Calculated properties

* CoNbPb (#216), (110) slab, 6.3 Å film: PBE WF 3.96 eV
* trigonal BaSi2 (#164), (11-20) slab, 8.2 Å film: r²SCAN WF 2.99 eV
* HfNbAl6 (C2/m), (010) surface, 7.8 Å film: r²SCAN WF 4.23 eV
* TiSb2 (I4/mcm), (101) surface, 6.5 Å film: PBEsol WF 4.38 eV
* γ-CuTi-type AgZr, (001) slab, 6.5 Å film: r²SCAN WF 3.90 eV
* ordered Ga0.5Al0.5Sb (#8), (010) slab, 11.0 Å film: r²SCAN WF 4.34 eV
* SSeZr, S-site Sb (Sb_S) in a sheet, 1 in 12: r²SCAN (remark: doubtful) WF 5.96 eV
* ε-NTa (#189), (10-10) slab, 6.0 Å film: PBE WF 3.69 eV; vs experimental value: NTa (phase not stated): work function = 4.3 eV (film, approximate, gate metal)
* AgCrS2 (R3m), (11-20) surface, 5.2 Å film: PBEsol WF 4.99 eV
* fluorite-type Al2Pt, (111) slab, 6.8 Å film: PBEsol+SOC WF 4.21 eV
* PTa (#187), (11-20) slab, 9.9 Å film: PBEsol WF 4.19 eV
* Na2Zn (#140), (101) slab, 9.0 Å film: PBE+D3(BJ) WF 2.83 eV
* Be2MnCo (Fm-3m), (110) surface, 7.4 Å film: optB88-vdW WF 5.08 eV
* AlN3Zr2 (#139), (001) slab, 13.3 Å film: PBEsol WF 2.37 eV
* PdTe2 (P-3m1), (10-10) surface, 17.5 Å film: LDA WF 5.05 eV
* GeSiW (#63), (001) slab, 4.6 Å film: r²SCAN WF 4.89 eV
* Mg2LaNi (Cmcm), (001) surface, 8.2 Å film: PBEsol WF 3.25 eV
* PrAg2Si2 (I4/mmm), (100) surface, 4.2 Å film: PBE WF 3.77 eV
* GeNiTi (#62), (001) slab, 10.5 Å film: LDA WF 4.16 eV
* W2Mo (Cmme), (110) surface, 6.4 Å film: r²SCAN WF 4.34 eV
* CoNi2Si6 (#164), (10-10) slab, 9.9 Å film: PBE WF 4.78 eV
* Cu5Ir (#12), (100) slab, 18.8 Å film: PBE WF 4.96 eV
* fcc Ti, (001) slab, 6.1 Å film: revPBE WF 3.77 eV; vs experimental value: Ti (P63/mmc): work function = 4.09 eV (thermionic emission)
* GaMnNi2 (#139), (100) slab, 7.5 Å film: PBEsol WF 4.57 eV
* PdPtSi2 (#31), (100) slab, 5.3 Å film: PBEsol WF 4.75 eV
* NbSi4W, thin film exposing the (001) face, about 12 Å thick, with As for the outermost Si: LDA WF 4.96 eV
* ordered W0.5Mo1.5N (#44), (100) slab, 6.3 Å film: r²SCAN+rVV10 WF 4.03 eV
* TaNb3N4 (Imm2), (100) surface, 7.3 Å film: PBEsol WF 4.23 eV
* Ta2Mo3 (Fmmm), (010) surface, 9.2 Å film: r²SCAN WF 4.70 eV
* CN2Nb4 (#139), (100) slab, 8.9 Å film: PBE WF 3.35 eV
* D03 AlCu3, (110) slab, 4.1 Å film: PBE WF 4.66 eV
* NiCu2Al (F-43m), (110) surface, 8.1 Å film: PBEsol WF 4.86 eV